Crystal & Space group & System & Theory & Theoretical VBM–CBM gap [eV] \\
\hline
(010) Mg$_{8}$Ag$_{2}$In surface & Imm2 & 7.1 Å thick layer & HISS & 0.00 \\